SbAsP6 (space group R3, No. 146) by DFT (r2SCAN) → second-order elastic constant C44 36.49 GPa, alloy formation enthalpy from the R3 parent compounds AsP3 and SbP3 8.088 meV per atom, isotropic Poisson ratio (VRH) 0.291, polycrystalline longitudinal sound velocity 4.295 km/s, aggregate shear-wave velocity VS 2.334 km/s, elastic-constant Debye temperature TD 276.7 K
Ti4GaN2 (space group Cmcm), Cd substituting for Ga, 1 in 6 by hybrid DFT (HSE06) → substitution energy 1.9 eV
Mg2AgF5 (space group Cmcm, No. 63) by hybrid DFT (HSE06) → computed maximum bandgap in the neighbourhood of the Fermi energy 4.329 eV, computed E_LUMO − E_HOMO 4.329 eV
AlB2-type NbB2 (space group P6/mmm) by PBEsol+SOC → electronic density of states near the Fermi level (within about 0.4 eV) 0.345 states/eV per atom
BaMnAlIn2 (space group P4/mmm, No. 123) by DFT (r2SCAN) (remark: doubtful: the cell and its end members may not have kept one structure) → alloy formation enthalpy from the Pm-3m parent compounds BaMnAl3 and BaMnIn3 99.69 meV per atom
MoNiAs (space group P-62m, No. 189), (10-10) surface, slab thickness = 5.2 Å by hybrid DFT (HSE06) → electronic density of states near the Fermi level (within about 0.2 eV) 0.534 states/eV per atom
Mo3VTe8 (space group P-6m2, No. 187), Se atom occupying a Te lattice site (Se_Te) (site 3 of 4), on 1 of 24 sublattice sites by optPBE-vdW → substitution energy -0.5 eV
AgCu9 (space group Pmmm, No. 47) by hybrid DFT (HSE06) → electronic density of states near the Fermi level (within about 0.2 eV) 0.209 states/eV per atom
TiRuCoGe (space group F-43m, No. 216), neutral Ge-on-Co antisite (Ge_Co), 32-atom host supercell by DFT-PBEsol → electronic density of states near the Fermi level (within about 0.4 eV) 0.586 states/eV per atom, maximum spin magnetic moment on a single atom 0.947 μB
ScRhNiSi3 (space group C2/m), Ga substituting for Si (3-fold site), 1 in 24 by DFT-PBEsol → electronic density of states near the Fermi level (within about 0.4 eV) 0.380 states/eV per atom
VMoN2 (space group P-6m2, No. 187), Sb atom occupying a vanadium lattice site (Sb_V), on 1 of 9 sublattice sites by DFT (r2SCAN) → electronic density of states near the Fermi level (within about 0.4 eV) 0.468 states/eV per atom
Cu2Pd4AuSn (space group Amm2) by hybrid DFT (HSE06) → computed energy gap 0.0 eV
CoNi4Al5 (space group C2/m, No. 12), (100) surface, slab thickness = 11.7 Å by DFT (r2SCAN) → avg. NN distance rNN 2.400 Å, slab thickness between the outermost nuclei 10.38 Å, shortest nearest-neighbor distance 2.311 Å
corundum-type V2O3, Mo atom occupying a vanadium lattice site (Mo_V), on 1 of 16 sublattice sites by hybrid DFT (HSE06) (remark: doubtful) → M_tot per cell 27 μB, maximum spin magnetic moment on a single atom 2.132 μB
AgGaSTe (space group Cc, No. 9), (010) surface, slab thickness = 4.2 Å by DFT-PBEsol → VBM depth below vacuum 5.7 eV
YbHg2, (11-20)-oriented film, ca. 10 Å thick, outermost mercury exchanged for silver by DFT (r2SCAN) (remark: 4f levels left out) → computed energy gap 0.0 eV